Computed values

Mn4Co8Ge3P [Pm-3m] by r2SCAN -> largest atomic magnetic moment 3.66 μB, magnetisation μ_0M 1.36 T, magnitude of the spin polarization at the Fermi level 18 %, lowest energy among non-FM spin configurations, referenced to FM 55 meV per magnetic atom
monoclinic Zr₂SnO₆ [P2₁/c, no. 14] by r2SCAN+rVV10 -> net magnetic moment μ 0.00 μB/atom